DFT results

We ran PBEsol on Si2GeN4 in #11 (-2.4% equibiaxial strain in (100)) and found that its strain energy is 18.28 meV atom⁻¹ and its avg. in-plane stress (+ = tension) is -11.14 GPa.